{"formula": "[Zr(H3SiO4)2(H2O)6]²⁺ in aqueous solution", "case": "dodecahedral, singlet, ligand bound by 2 O, protonated at O ×6; ligand, in any protonation state: silicate", "xc": "ωB97M-V/SMD//B3LYP-D4 with no outer waters", "WBI(Zr–O_ligand)": 0.80, "minimum Zr–water Wiberg bond order": 0.29, "largest Zr–water Wiberg bond order": 0.35}